DFT results

Crystal	Case	Functional	Ionization energy [eV]
InSe	freestanding sheet	PBE+D3(BJ)	6.0